Calculated properties

Formula	Space group	Case	Method	Remark	Result
diamond cubic silicon	Fd-3m, no. 227	(Ni_{i} + B_{Si}) complex, 0 charge state, S = 1/2, symmetry close to Cs	PBEsol on HSE06 geometries	another electronic state than HSE06's	total boron spin population 0.01 electrons; total nickel spin population 0.07 electrons; total silicon spin population 0.91 electrons
zincblende Zn0.67Mg0.33O with 4.17% Sc and 2.08% charge-compensating vacancies on the cation sublattice	-	stress-free, Zn29Mg16Sc2O48 SQS supercell, one configuration	HSE06 on r2SCAN+rVV10 geometries	this method missed its lab check	theoretical E_g (counting any defect levels) 2.9 eV
low quartz (silicon dioxide)	-	(Sn_{Si} + S_{O}) complex, charge +1, spin 1/2, about C1 symmetry, nucleus: S with 1 Si at 2.17 Å and 1 Sn at 2.45 Å, part of the defect and with the most spin	DFT-HSE06	-	³³S nuclear quadrupole coupling constant -32.3 MHz; η_Q 0.46; atomic spin population (Voronoi partitioning) 0.849 electrons; s contribution to the site's PAW-sphere spin magnetisation 0.017 electrons; atomic p spin population ρ_p (PAW sphere) 0.521 electrons; d contribution to the site's PAW-sphere spin magnetisation 0.002 electrons
VSi2	P6222	B migration by the interstitial mechanism	RPBE on rescaled r2SCAN geometries	not checked against measurements; reaching this path from the most stable site may cost more	migration barrier for 3D diffusion without ZPE correction 2.17 eV; energy barrier to diffusion in 3D with zero-point vibrational energy from r2SCAN 2.13 eV
galena (lead sulphide)	-	P_{Pb}	DD-RSH-CAM	-	d_NN(P–S) at q = +1 2.14 angstrom; off-centre displacement of the P atom at charge +1 0.58 angstrom
pristine (0001) facet of Co	-	ordered monolayer of the carboxylic acid C11H5F17O2 (R-COOH → RCOO* + ½ H2, R = 1H,1H,2H,2H-perfluorodecyl), molecular coverage 2.72 nm⁻², 1 per periodic cell	r2SCAN+rVV10 on rev-vdW-DF2 geometries	not checked against measurements	per-molecule reaction energy ΔE_r (from the uncoated surface and gaseous reactant, ΔE_r < 0 favorable) -1.70 eV; substrate work function before coating 5.11 eV
a free-standing (011) film of 8 cation layers cut from polar orthorhombic (Pca21) Hf0.5Zr0.5O2	-	polar axis c, Hf and Zr in alternate planes, at -3% biaxial strain, with 1 × (OH⁻ added on the positive face and H⁺ added on the negative face) per 35 Å² cell	r2SCAN+rVV10	not checked against measurements; it may have no barrier to the lower form; only metastable	relative polar displacement (film center/bulk, along P_bulk) 81 %; magnitude of the in-plane relative cation–anion displacement in the middle of the slab 0.114 angstrom
In-Ga-O in the amorphous phase (In:Ga at. ratio 1:1)	-	O atom (bonded to 3 In and 1 Ga at 1.97 to 2.40 Å), defect-free, melt-quenched sample 8	DFT-r2SCAN	such values missed their lab check; a learned potential made the glass	oxygen-17 quadrupolar coupling C_Q 4.33 MHz; asymmetry parameter η of the electric field gradient tensor 0.72
vapor-phase conversion of CuI into CuH(CH3O)I via CH3OH oxidative addition	-	-	ωB97X-D3(BJ)	-	ΔS‡ for the triplet channel referenced to the isolated reactants (T = 298 K, p = 1 bar) -122.2 J/(mol K); zero-point correction to the triplet barrier height measured from the separated reactants -16.1 kJ/mol
polar orthorhombic HfO2 (S.G. 29, Pca21), 3.12% O site vacancies, uncompensated	-	(111) film at 0% biaxial strain (Hf32O62 cell), homogeneous reversal with exchange of polar and spacer layer roles	DFT-r2SCAN	not checked against measurements	E_reversed − E_initial (dopants fixed in place) 14.8 meV per formula unit; P_sp (half the switching charge along c) 52.6 μC/cm²
reaction [Mn(CH2N5)(H2O)5]⁺ + CH2N5⁻ ⇌ [Mn(CH2N5)2(H2O)4] + H2O in water	-	ligand, in any protonation state: 5-aminotetrazolate	PBE0-D3(BJ)/SMD//B3LYP-D4 with no outer waters	the same calculation in ωB97M-V/SMD missed its lab check; the method's mean absolute error on like measurements is 10.0 log units	log10 of the stability constant at 25 °C 4.3
alpha-germanium	-	(O_{i} + N_{Ge}) complex, at the measured lattice, charge -1, C1 symmetry, local vibrational mode: the 2nd highest of 4	DFT-r2SCAN	-	harmonic wavenumber shift Δν on substituting ¹⁸O for ¹⁶O at the defect's oxygen site -1.1 cm⁻¹; ν_harm(¹⁵N) − ν_harm(¹⁴N) for isotopic substitution of the defect N -20.2 cm⁻¹
monoclinic hafnium dioxide	-	(Sr_{Hf} + N_{O}) complex, charge +2, spin 1/2, on the O site with 3 Hf at a mean 2.08 Å, about C1 symmetry, nucleus: Hf with 7 O at 2.03 to 2.36 Å, 3.24 Å from the atom with the most spin	r2SCAN on HSE06 geometries	the isotropic part lacks core polarization	isotropic component of the ¹⁷⁷Hf hyperfine tensor 18.4 MHz; dipolar ¹⁷⁷Hf hyperfine coupling constant T (A∥ = a_iso + 2T) 1.84 MHz
Ga-Zn-O in the amorphous phase (Ga:Zn at. ratio 2:1)	-	Ga atom (neighbours O at 1.81, 1.83, 1.89 and 1.92 Å; nearest metal Ga at 2.72 Å; 3.09 Å from the defect) at interstitial H (charge +1; as a hydroxyl; nearest metals Zn at 2.3 Å, Ga at 2.4 Å, Zn at 2.8 Å, Ga at 3.0 Å and Ga at 3.1 Å)	LAK ΔSCF on r2SCAN geometries	not checked against measurements; a learned potential made the glass; without the cell's charged background, about 0.2 eV higher per unit of positive charge	Ga 2p core-level binding energy shift relative to the Ga average in the defect-free film 0.75 eV
β-Si3N4(0001) terminated with 6.0 NH2/nm² and 6.0 NH/nm²	-	etch step (*N)2(*NH)Si(NH2) + HF(g) + MeOH(g) → (*N)2(*NH)SiF + CH3OH(g) + NH3(g) (HF replacing NH2, with MeOH as the proton's relay), surface area of 1.50 nm² per cell	r2SCAN+rVV10	this method missed its lab check on barriers	apparent activation barrier relative to the separated reactants -0.36 eV; reverse activation barrier relative to the adsorbed products 1.52 eV
intermediate in the aqueous cleavage of the Si-N bond of Si(OH)3-NHSiH3 (a cluster model of silicon nitride) by acid hydrolysis with H3O⁺	-	no further explicit waters, etchant at 1 mol/L, associative path; at this point: adduct	ωB97M-V/SMD//B3LYP-D4	-	Wiberg bond index of the Si–N bond to the leaving group 0.49; q_IAO(central Si) 1.89 e; leaving-nitrogen IAO charge -0.94 e
amorphous mixed oxide of indium, gallium and zinc in the atomic proportions 2:1:1	-	O atom (bonded to 3 In and 1 Ga; 3.04 Å from the defect) at an O vacancy (charge +2; the missing O was bonded to 2 In and 1 Ga; nearest metals In at 2.0 Å, In at 2.3 Å, Ga at 2.5 Å, In at 3.1 Å and In at 3.4 Å)	HSE06 on r2SCAN geometries	such values missed their lab check; a learned potential made the glass; includes a lasting rearrangement of the glass	oxygen-17 quadrupolar coupling C_Q 1.99 MHz
zinc-blende GaAs	F-43m	Si on As's site next to a vacancy of Ga, charge -1, spin 1/2, about Cs symmetry, nucleus: Ga with 4 As at 2.45 to 2.48 Å, 6.04 Å from the atom with the most spin, mean of 2 alike	PBEsol on HSE06 geometries	this charge is never the stable one; not a gapped ground state in this method; the isotropic part lacks core polarization	Fermi contact term for ⁶⁹Ga 40.2 MHz; axial hyperfine coupling constant b of ⁶⁹Ga (with A∥ = a + 2b) 2.66 MHz
Zn-doped InSb (F-43m, 9.0×10²⁰ cm⁻³, 6.25% of In sites substituted)	-	periodically repeated neutral impurity, at the pure host's r2SCAN+rVV10 lattice constants, SOC not included	DFT-r2SCAN	not checked against measurements	hole–dopant scattering potential (rms matrix element × cell volume) for states 0.68 Å⁻¹ apart and 0.27 eV from the band edge 38 eV Å³
near-interface V_O, amorphous Al2O3 on 1L WSe2	-	Al2O3 (amorphous), 3.8 Å in from interface 2, site with aluminum coordination 3, μ_e at the valence band top of WSe2 (monolayer), energy referred to O2 molecules	HISS	one site in one model; not checked against measurements	formation energy of the +1 charge state 4.71 eV
H2O2* → OOH* + H* on Mo(110) precovered with 10.7 O/nm²	-	in-plane cell area 1.12 nm²	r2SCAN+rVV10//rev-vdW-DF2	not checked against measurements; an adsorbed state may be short-lived; the layer rearranges into a lower form than its reference; a bond is so stretched that an adsorbate may be little more than its pieces; a pose with a barely broken bond is lower; includes a transfer of charge that depends on the cell, and is probably overstated; the layer has a lower arrangement that the search missed	surface reaction energy ΔE, each adsorbate in its own cell -1.16 eV
extra cobalt atom in amorphous SiO2 with an OH content of one group per six Si atoms	-	q = +1, E_F = E_g/2 above the VBM, average of the lowest-energy sites of all cells	HSE06 on r2SCAN geometries	not checked against measurements; the glass is a bond-switching model	solution energy referenced to the isolated Co atom -2.24 eV
reaction Ru(chd)(CO)3(g) + 1/3 O3(g) → Ru(s) + C6H6(g) + 3 CO(g) + H2O(g)	-	chd: 1,3-cyclohexadiene	rev-vdW-DF2	this method missed its lab check, putting depositions too far uphill	ZPE-uncorrected reaction energy (electronic energies only) -0.26 eV; ΔG_rxn (200 °C, each gas at 1 bar) -2.98 eV; ΔG_rxn (300 °C, each gas at 1 bar) -3.51 eV; ΔG_rxn (400 °C, each gas at 1 bar) -4.03 eV
breaking of the Si–Br bond in SiH3-Br by aqueous HF2⁻	-	microsolvated by 3 extra waters, 1 mol/L etchant, associative route	DLPNO-CCSD(T)/CBS//B3LYP-D4 plus ωB97M-V/SMD solvation	this method missed its lab check; the change with temperature is unreliable; rough, as its top isn't a saddle	log10 of the reaction rate per bond in 1/s from the Eyring equation at 80 °C with 1 M etchant 8.2
HfSSe/HfSe2 heterobilayer (HfSSe on top, ordered Se-Hf-S from the bottom) under interlayer sliding from AbC AbC to AbC BcA stacking	-	stacking written from the bottom layer up, anion sites capitalized, lattice mismatch fully accommodated by strain	rev-vdW-DF2	not checked against measurements	in-plane lattice parameter a 3.703 angstrom; change in the electrostatic potential rise from the vacuum below to the vacuum above -2.0 mV; half the magnitude of the change in 2D out-of-plane polarization on switching 0.009 pC/m
zinc-blende SiGe	-	Ag_{Si}, ordered-alloy cell, N↑ − N↓ equivalent to 1 μB with defect charge 0 and 2 μB with defect charge -1	DFT-r2SCAN	the spin is unsure; such values missed their lab check	Franck–Condon shift d_FC in charge state 0, from the geometry of charge state -1 0.04 eV; dimensionless Huang–Rhys coupling constant S for the defect relaxing in charge state 0 from its charge -1 geometry 3.6; effective phonon energy at charge 0, 0/-1 configuration coordinate 11 meV; Franck–Condon shift d_FC in charge state -1, from the geometry of charge state 0 0.06 eV; dimensionless Huang–Rhys coupling constant S for the defect relaxing in charge state -1 from its charge 0 geometry 7.3; effective phonon energy at charge -1, 0/-1 configuration coordinate 8 meV
O vacancy close to the SiO2/GaN interface for the two polar orientations of GaN	-	1.1 Å into the amorphous SiO2 from interface 2, the N face, (000-1), of GaN against SiO2, total charge 0, reaction: Si-Si + HF → Si-F + H-Si	DFT-r2SCAN	one path at one site in one model; more than one step, with one saddle converged; not checked against measurements	E_TS relative to neutral site + HF(g) 1.41 eV
HNMe2 adsorbed on hydroxylated MgO(111), with 13.1 bridging OH per nm²	-	associative (non-dissociative) adsorption at 1.09 nm⁻²	ωB97M-V//r2SCAN+rVV10	not checked against measurements	adsorbate binding energy E_b (more negative = stronger binding) -0.46 eV
NH2O⁻-induced Si–Si bond breaking in water at a SiH(OH)-Si edge position of the H-passivated Si10 cage mimicking Si(100)	-	microsolvated by 3 extra waters, 1 mol/L etchant, associative route	ωB97M-V/SMD//B3LYP-D4	this method missed its lab check; the change with temperature is unreliable	Gibbs free energy barrier at 80 °C (largest rise from the reactants or any preceding minimum) 43.3 kJ/mol; log10 of the reaction rate per bond in 1/s from the Eyring equation at 80 °C with 1 M etchant 6.5
the reaction (CH3)2NNH2* → N(CH3)2* + NH2* on Ir(111) precovered with 7.8 CO per nm²	-	1.03 nm² cell	harmonic transition-state theory on optB88-vdW//rev-vdW-DF2	the same calculation in rev-vdW-DF2 missed its lab check on clean surfaces' barriers; the layer rearranges into a higher form than its reference, and a lower one may exist; may be too fast, as any rise to the separated fragments isn't counted	log10(k_f/s⁻¹) at 200 °C 7.5; log10(k_f/s⁻¹) at 300 °C 8.7; log10(k_f/s⁻¹) at 400 °C 9.5
single Mn adatom on free-standing pristine monolayer h-BN under 2% biaxial tensile strain	-	-	RPBE on r2SCAN+rVV10 geometries	the same calculation in r2SCAN+rVV10 missed its lab check	E_bind at the most favourable binding site, free-atom reference, positive when bound -0.08 eV; ΔE_TS for atom permeation, referenced to the gas-phase atom 5.95 eV
a regular Si-Si bond with added NH near the interface of Si4O5N2 on Si(001)	-	0.1 Å into the amorphous Si4O5N2 from interface 2	DFT-HSE06	one site in one model; a lower state of another sort isn't counted; a lower structure may be missing; the passivant doesn't stay bonded at the defect; the defect moves or rebonds away from this site; not checked against measurements	binding energy with respect to a gas-phase NH radical, positive when bound, with charge q = 0 before and after 4.70 eV; E_bind (> 0 for bound) with respect to free NH•, E_F at VBM(Si) 4.70 eV; energy released on binding a free NH radical, Fermi level at the middle of the Si band gap 4.70 eV; energy to remove the bound NH as a free radical, with E_F at the CBM of Si 4.70 eV